DFT results

Formula	Space group	Functional	Result
Rb2Sn2O3	No. 199	TASK	theoretical excess of the least direct gap over the band gap in TASK 0.03 eV
CeFeCo3Cu	No. 187	r²SCAN	theoretical band gap 0.00 eV